Simulation summary

1. In₄Al₂P₃As₃ (space group P3m1, trigonal): MGGAC computed widest gap near the Fermi level 1.861 eV, computed gap between filled and empty levels 1.861 eV
2. Mg₃Cd₂HgS₆ (space group P3m1, trigonal): r²SCAN+D4 computed widest gap near the Fermi level 1.526 eV, computed gap between filled and empty levels 1.526 eV
3. Zn2GeSiN4 (space group Pm): HSE06 hybrid DFT computed widest gap near the Fermi level 2.107 eV, computed gap between filled and empty levels 2.107 eV
4. LaAl₃O₆ (space group C2/c, monoclinic), Sr_La defect, sublattice concentration 1/4: HSE06 hybrid DFT computed widest gap near the Fermi level 3.999 eV, computed gap between filled and empty levels 1.505 eV, net spin moment of the cell 1 μB, largest spin moment on one atom 0.434 μB